{"compound": "diffusion of the Cu vacancy along the coincidence interface of Al-terminated θ-CuAl2(001) with Ti(0001)", "system": "3:15 lattice match, 15° rotation, strains of 0.1% and -3.6% in Ti", "method": "DFT (r2SCAN)", "remark": "this method missed its lab check; an idealized interface; metastable, as the host can rebuild around the defect; the host has moments that may be an artifact; not relaxed in its magnetic state; the interface was relaxed in a higher electronic state", "E_seg relative to the same defect in bulk CuAl2 (negative = bound) [eV]": -0.45}
{"compound": "diffusion of the pair of substitutional Mg and a vacancy on Al sites along the (112)[1-10] symmetric tilt grain boundary in θ-CuAl2", "method": "DFT (PBEsol)", "remark": "not checked against measurements; the defect's lowest form includes an antisite, and might come apart", "E_seg relative to the same defect in bulk CuAl2 (negative = bound) [eV]": -0.93}